First-principles data

compound; symmetry; system; method; remark; Voronoi spin population of the atom [electrons]
HfO2; Pca21; Sc on Hf's site next to Ta on Hf's site, charge +1, spin 1/2, about C1 symmetry, nucleus: Hf with 7 O at 2.03 to 2.26 Å, 2.24 Å from the atom with the most spin; PBEsol on HSE06 geometries; the electron may be partly the host's own; -0.007